Simulation summary

| Compound | Space group | System | Method | Cubic anharmonic force as a percentage of the harmonic force at classical thermal displacements | 100 × τ_4ph⁻¹/τ_total⁻¹ for heat-carrying modes | Wigner coherence term as a percentage of total κL |
|---|---|---|---|---|---|---|
| CsCrCl3 | C2/c | at 300 K | r²SCAN+U+rVV10 | 25 | 17 | 17 |
| ordered W0.75Mo0.25Se1.5S0.5 | P3m1, No. 156 | at 300 K | r²SCAN+rVV10 | 12 | 2 | 0.00 |
| spinel Y2CdSe4 | Fd-3m | at 600 K | r²SCAN+rVV10 | 30 | 23 | 13 |
| cubic Lu2Ge2O7 | - | at 300 K | DFT (r2SCAN) | 12 | 13 | 15 |